First-principles data

Hg5SeTe4 in R3m by PBEsol → volume 33.5 Å³ per atom
GeBi4Te7 in P-3m1 by LDA → volume 31.5 Å³ per atom